Computed values

[PBEsol] ZrNiSi [Imma, #74]: lowest zone-center optical phonon frequency (negative if imaginary) = 134.9 cm⁻¹, electron-phonon mass enhancement parameter λ = 0.346, electron mean free path at 300 K = 3.725 nm
[PET-OMat-S (machine-learned potential)] cubic BaF2, -0.8% biaxial strain in the (110) plane: E(ε) − E(0) = 0.745 meV per atom, average in-plane stress (tensile positive) = -0.746 GPa
[HSE06] Ta2Nb2Pt [Cm, #8], +3.6% uniaxial strain along [010], other dimensions held: DOS within ~0.2 eV of EF = 0.624 states/eV per atom, E(ε) − E(0) = 19.75 meV per atom, longitudinal stress in uniaxial tension (+) or compression (−) = 9.894 GPa
[r2SCAN+rVV10] α-PbO [P4/nmm]: lowest zone-center optical phonon frequency (negative if imaginary) = 86.02 cm⁻¹